HSE06-D3(BJ)//r²SCAN+rVV10 gives the reaction Mo(PhEt)(PhEt·H)* + H2 → MoH(PhEt)(PhEt·H)* + H* (with that H on an atom that held the fragment) on amorphous SiO2 with 4.1 OH per nm², carrying the product of O-H* + Mo(PhEt)2 → O-Mo(PhEt)(PhEt·H)* (1.45 nm² supercell) (remark: not checked against measurements; a lower path may exist; a structure isn't fully relaxed; one patch of a glass that a learned potential made; the precursor's own reaction is doubtful; the saddle covers only part of the step; the slab has a lower form) a transition-state energy relative to the adsorbed state of 1.04 eV and a saddle-point energy relative to the isolated reactants of 0.94 eV.